Y₂ZrP₃ in I4/mmm by r²SCAN -> volume 21 Å^3/atom
RbSnAs in P3m1 by r²SCAN -> average κL at 300 K 2.687 W/mK, κL perpendicular to c at 300 K 3.037 W/mK, κL along the c axis at 300 K 1.987 W/mK, directionally averaged lattice thermal conductivity at 300 K without isotope scattering 2.717 W/mK
ScAl₃N₄ in P3m1, -0.5% biaxial strain in the (0001) plane by HSE -> calculated energy band gap 4.2 eV
La3YSb4 in Cmmm by HSE (remark: without LO-TO splitting) -> highest Γ-point phonon frequency 158 1/cm
TaCr2SiC4 in P3m1, at 4.5 GPa by GGA-PBEsol -> DOS near EF (about ±0.2 eV) 0.435 states/eV per atom, spin polarization around the Fermi energy 16.52 %, largest on-site spin moment 1.424 μB
In2AsP in P4/mmm by PET-OMAD-S (machine-learned potential) -> volume 21 Å^3/atom
TaNb3Se2 in P4mm, -3% biaxial strain in the (001) plane by HSE12s+SOC -> calculated energy band gap 0.0 eV
CdAs2 in I4122 by HSE -> calculated energy band gap 0.9 eV [lab value: band gap 1.0 eV (tetragonal)]
NbV₂Rh₃ in P4/mmm by HSE (remark: doubtful: it includes the strain energy of another functional's geometry) -> formation energy from the elements -0.5 eV per atom
MnNiPdO6 in P312 by rVV10 -> formation energy from the elements -1.0 eV per atom
Mg₂HgZnTeS₃ in Cm by r²SCAN+rVV10 (remark: doubtful: it includes the strain energy of another functional's geometry) -> formation energy from the elements -1.0 eV per atom
Mg2Ta2O7 in C2/m by r²SCAN -> electron effective mass 1.86 m₀
ramsdellite TiO₂ in Pnma, at 10 GPa by LDA -> calculated minimum vertical band gap 2.572 eV [lab value: TiO2 (anatase, I41/amd) at ambient pressure: smallest direct gap 3.5 eV]
TaNbRh₄Al₆ in I4/mmm by r²SCAN -> frequency of the lowest Γ-point optical mode (negative values denote imaginary frequencies) 110.2 1/cm
Ta₃Rh₅ in Amm2 by GGA-PBEsol -> formation energy from the elements -0.5 eV per atom
Pb₂Ga₂O₅ in Ima2 by MACE-MPA-0+D3(BJ) (machine-learned potential) -> G_Hill 38.71 GPa, Hill Young's modulus EH 103.8 GPa, highest Γ-point phonon frequency of the simulation cell 728.3 1/cm, Poisson's ratio (Hill) 0.341, longitudinal sound velocity vl (polycrystalline) 4.379 km/s, speed of sound (shear waves, polycrystal) 2.152 km/s